First-principles data

Compound; Case; Functional; Remark; C_Q(¹⁷O) [MHz]; Electric-field-gradient (EFG) asymmetry η
amorphous form of InGaZnO4; "O atom (bonded to 3 In and 1 Zn; 2.79 Å from the defect) at interstitial H (charge -1; as H on metal; nearest metals In at 2.1 Å, In at 2.1 Å, Zn at 2.7 Å, Ga at 2.7 Å and In at 2.7 Å)"; r2SCAN; "such values missed their lab check; a learned potential made the glass; usually not the lowest form at this charge"; 2.06; 0.57